First-principles data

With PBEsol, we obtain for Ga₂MgTe₃Se [No. 1] an enthalpy of formation of -0.51 eV atom⁻¹.